Computed values

[DFT-PBEsol] Cu3LiSiTe4 (P-43m): elastic shear modulus = 24 GPa, Young's modulus of elasticity = 63 GPa
[DFT-HSE06] TiPd2CuIn2 (P-3m1): enthalpy of formation = -0.5 eV/atom
[DFT-r2SCAN] BiO4V (I4_1/acd): elastic shear modulus = 30 GPa, Young's modulus of elasticity = 79 GPa
[DFT-r2SCAN] Ac7NdO8Te4 (P2_1/m) (remark: 4f moments left out): net magnetic moment μ = 0.0 Bohr magnetons per atom
[DFT-r2SCAN] Zr2Pt2N (P-3m1): net magnetic moment μ = 0.0 Bohr magnetons per atom
[r2SCAN+rVV10] As7CIn7S32Sn (P1): elastic shear modulus = 13 GPa, Young's modulus of elasticity = 32 GPa
[band alignment in G0W0 (on r2SCAN's bands)] Li2HgCl4 (Fd-3m), (100) surface (remark: about 0.5 eV more on a face of like energy): ionization energy (G0W0) = 9.27 eV, G0W0 electron affinity of the most stable surface = 4.24 eV
[HSE06 (on a learned potential's structures, which DFT didn't relax again where its forces were small, with any size correction from that potential's own relaxations, and in HSE06's lattice)] 27R-SiC (R3m): copper interstitial migration energy along the most favorable pathway (HSE06) = 1.73 eV
[DFT-r2SCAN] (130) Mo15N16 surface (Cm): surface formation energy = 2.3 J/m2
[DFT-r2SCAN] Li3N8O8Zr12 (P2/m): elastic shear modulus = 70 GPa, Young's modulus of elasticity = 177 GPa
[DFT-r2SCAN] chalcopyrite BeGeN2: ρ = 4.95 g cm⁻³, decomposition energy (negative if stable) = -158 meV atom⁻¹, E_coh per atom = 5.07 eV/atom
[DFT-r2SCAN] MnAl2GeN4 (Pmn21), (120) surface: surface formation energy = 2.0 J/m2